{"formula": "Hf6PtSn", "sg": "Pm-3", "case": "Ir_Pt, 1 in 4", "xc": "GAM", "density of states within about 0.4 eV of the Fermi energy [states/eV per atom]": 1.109}
{"formula": "Sb10Se3", "sg": "R-3m", "case": "V_Sb (q = 0) (site 3 of 5), 52-atom cell", "xc": "HSE06+D3(BJ)", "density of states within about 0.4 eV of the Fermi energy [states/eV per atom]": 0.175}
{"formula": "Fe5CoPt4", "sg": "Pmmm", "case": "Ni_Co, 1 in 4", "xc": "GGA-PBEsol", "density of states within about 0.4 eV of the Fermi energy [states/eV per atom]": 0.898, "spin polarisation near the Fermi level [%]": -28.79, "total magnetization of the cell [μB]": 66.5, "maximum atom-resolved spin moment [μB]": 2.885}
{"formula": "ZrCo4Ge6", "sg": "I-42m", "xc": "r2SCAN+rVV10", "density of states within about 0.4 eV of the Fermi energy [states/eV per atom]": 0.520}
{"formula": "Pt13Ag3", "sg": "Amm2", "case": "V_Pt (q = 0) (site 6 of 7), 32-atom cell", "xc": "GGA-PBEsol", "density of states within about 0.4 eV of the Fermi energy [states/eV per atom]": 1.228}
{"formula": "TiCoSi", "sg": "P31m", "case": "W substituting for Si (next to 6 Co and 3 Ti), 1 in 9", "xc": "HSEsol+SOC", "density of states within about 0.4 eV of the Fermi energy [states/eV per atom]": 0.360}
{"formula": "Ti3TaNb2Ru6", "sg": "P-3m1", "xc": "HSE", "density of states within about 0.4 eV of the Fermi energy [states/eV per atom]": 0.718}
{"formula": "α-Sr2VO4", "sg": "I4/mmm", "case": "Cl substituting for O (next to 1 V), 1 in 20", "xc": "GGA-PBEsol", "density of states within about 0.4 eV of the Fermi energy [states/eV per atom]": 0.286, "spin polarisation near the Fermi level [%]": 73.96, "total magnetization of the cell [μB]": 5.276, "maximum atom-resolved spin moment [μB]": 0.822}